Calculated properties

With r²SCAN, we obtain for Nb₂Mo₂CN₃ [P3m1, No. 156] (+1.2% strain applied along the [0001] axis) an average Poisson strain of -0.318 %.

Calculations on Hg₂Cd₃S₅ [R3m, No. 160] with GGA-PBEsol yield an average volume per atom of 25.1 Å^3/atom.

With r²SCAN, we obtain for Sc₄GaN₅ [I-4m2, No. 119] (same cell size and shape as In₄GaN₅) an average nearest-neighbor distance of 2.114 Å and a ⟨d⟩ from the Sc site to its 4 NNs of 2.143 Å.

Calculations on Pt4NiCu5 [P4/mmm] (+2% biaxial strain in the (001) plane, other dimensions held) with r²SCAN yield an E_strained − E_unstrained of 13.57 meV atom⁻¹ and a mean in-plane normal stress in the tension-positive convention of 8.208 GPa.